Calculated properties

Calculations on carbon trapped by the iridium vacancy in orthorhombic IrSi (iridium monosilicide) (space group Pnma) (C coordinated by 3 Si and 1 Ir) with RPBE on rescaled r2SCAN geometries (remark: not checked against measurements) yield a ZPE-uncorrected E_bind(C_i–vacancy) with attraction taken as positive of 0.46 eV and a vacancy trap binding energy for the carbon interstitial (attraction positive, r2SCAN ZPVE included) of 0.45 eV.
With HISS, we obtain for N_O in amorphous In-Ga oxide (In:Ga = 1:1) (O site with d(O–Ga) = 2.02 Å and d(O–In) = 2.09, 2.17, 2.33 Å in the defect-free cell, εF at CBM, μ = ½E(N2) and ½E(O2)) (remark: a learned potential made the glass; not checked against measurements, and a related check on crystals missed; one site in one model) a formation energy at charge +1 of 6.65 eV and a formation energy at charge -1 of 2.82 eV.